DFT results

Within r2SCAN meta-GGA, a Zn atom (bonded to 3 O and 1 H; to 4 O without the defect; 1.73 Å from the defect) at interstitial H (charge -1; as H on metal; nearest metals Zn at 1.7 Å, Zn at 1.7 Å, Zn at 2.6 Å, Zn at 2.8 Å and Zn at 3.3 Å) in amorphous form of InGaZnO4 (remark: not checked against measurements; a learned potential made the glass; usually not the lowest form at this charge; includes a lasting rearrangement of the glass; without the cell's charged background, about 0.2 eV higher per unit of positive charge; with the core hole its sign may differ) is found to have a Zn 1s BE shift (initial state only) vs. mean Zn BE of the defect-free film of 0.33 eV and an initial-state Zn 1s core-level binding energy shift relative to the same atom in the defect-free structure of 0.43 eV.